{"formula": "GaPdRhMg", "sg": "F-43m, No. 216", "case": "neutral Mg vacancy, 32-atom supercell, elemental reference states", "xc": "HSE06", "remark": "doubtful: it includes the strain energy of another functional's geometry", "defect formation energy [eV]": 1.65}
{"formula": "InNi5V", "sg": "P4/mmm, No. 123", "case": "neutral vanadium-on-Ni antisite defect (10-fold site), 28-atom supercell, elemental reference states", "xc": "SOGGA11", "remark": "doubtful: it includes the strain energy of another functional's geometry", "defect formation energy [eV]": 1.37}
{"formula": "Ga3Al3P4Sb2", "sg": "Cm", "case": "neutral Sb-on-P antisite (site 3 of 4), 36-atom cell, from the pure elements", "xc": "HSE06", "remark": "doubtful: it includes the strain energy of another functional's geometry", "defect formation energy [eV]": 0.85}
{"formula": "SnAg7Au3", "sg": "P3m1, No. 156", "case": "neutral Ag-on-Au antisite defect, 33-atom supercell, elemental reference states", "xc": "PBEsol", "defect formation energy [eV]": 0.09}